Compound; Space group; Method; Result
IrSiS₃; R-3; HSE06; calculated minimum direct band gap 1.93 eV
Li₂CaGe; Fm-3m; r2SCAN; calculated minimum direct band gap 0.21 eV
Cs₂PoF₆; C2/m; HSE06; "calculated minimum direct band gap 6.56 eV; mass per unit volume 4.72 g cm⁻³; energy above the lowest-energy combination of other phases -26 meV/atom"
K₆AgO₂Cl; P4/mmm; HSE06; "calculated minimum direct band gap 1.87 eV; mass per unit volume 2.35 g cm⁻³; energy above the lowest-energy combination of other phases 33 meV/atom"